{"formula": "Si(100)-(2×1), with one H on each dimer atom", "case": "band of the rock of CH2 bonded to C and N (mixed with the rock of CH3 bonded to C; 3 modes per cell) at the reacting site after the step Si-H* + Hf(NEtMe)4 → Si-Hf(NEtMe)3* + HNEtMe, 1.2 nm² cell", "xc": "DFT (PBEsol)", "remark": "not checked against measurements; the product may have lower forms", "per-cell infrared absorption intensity for light polarized normal to the surface [km/mol]": 0.1}
{"formula": "alpha-quartz SiO₂", "case": "B dopant on a Si site adjacent to H at an interstitial site, charge 0, C1 symmetry, local vibrational mode: the 3rd highest of 7", "xc": "r2SCAN meta-GGA", "remark": "its lab check passed, but had no case like this", "isotopic shift Δν in the harmonic approximation (¹⁰B relative to ¹¹B at the B atom of the defect) [cm⁻¹]": 33.8}
{"formula": "reaction TiCpCl* → TiCl* + (Cp)* on Si-terminated TiSi(210) (axes b < c < a)", "xc": "rev-vdW-DF2", "remark": "this method missed its lab check; DFT didn't follow the whole path", "activation energy from the adsorbed reactant [eV]": 1.73}
{"formula": "amorphous Al2O3 with 7.2 OH per nm²", "case": "isopropoxodimethylaluminium adsorbed on a full inhibitor layer of acetylacetone (enol) (bound by Hacac + OH* → C5H7O2* + H2O; 3.6 per nm²), 1.11 nm² cell", "xc": "optB88-vdW//r2SCAN+rVV10", "remark": "not checked against measurements; one patch of a glass that a learned potential made; the slab has a lower form", "adsorption energy of the intact molecule, negative when bound [eV]": -1.74}